At the PBEsol level, AgTi (P4/mmm) shows a compression modulus of 128 GPa.